Calculated properties

- SiO2-covered Si(001) (model #3), added N atom (bonded to 1 H at 1.01 Å and 2 Si at 1.68 to 1.71 Å; 1.1 Å into the Si from the interface) at a regular Si-Si bond with added NH (charge 0; 1.2 Å into the Si from the interface) in a stack: hybrid DFT (HSE06) (remark: one small model of the interface) N IAO charge (ground state) -1.05 e
- Al2SiO5 on GaN(0001), N atom (bonded to 3 Ga at 1.94 to 1.95 Å and 1 Ge at 2.02 Å; bonded to the added Ge; 1.6 Å into the GaN from the interface at the Ga face (0001) of GaN) at a Ga dangling bond (backed by three N) with Ge in place of the Ga (charge 0; 0.6 Å into the GaN from the interface at the Ga face (0001) of GaN) in a stack: hybrid DFT (HSE06) (remark: one small model of the interface) N IAO charge (ground state) -0.84 e
- Si3N4/Al0.25Ga0.75N (polar faces), N atom (bonded to 1 N at 1.53 Å and 2 Si at 1.81 to 1.86 Å; 0.0 Å from the defect's centre; 3.4 Å into the amorphous Si3N4 from the interface at the N face (000-1) of Al0.25Ga0.75N) at an N dangling bond (backed by two Si) (charge +1; 3.4 Å into the amorphous Si3N4 from the interface at the N face (000-1) of Al0.25Ga0.75N) in a stack: hybrid DFT (HSE06) (remark: one small model of the interface; the defect has rebonded away from its first site) N IAO charge (ground state) -0.70 e
- Si3N4/GaN (polar faces), N atom (bonded to 1 H at 1.01 Å and 2 Si at 1.68 to 1.72 Å; 1.5 Å from the defect's centre; 4.8 Å into the amorphous Si3N4 from the interface at the Ga face (0001) of GaN) at an N vacancy (charge +3; 3.7 Å into the amorphous Si3N4 from the interface at the Ga face (0001) of GaN) in a stack: hybrid DFT (HSE06) (remark: one small model of the interface; includes a wider rearrangement of the stack; a bond of the stack has broken; a lower structure may be missing) N IAO charge (ground state) -1.01 e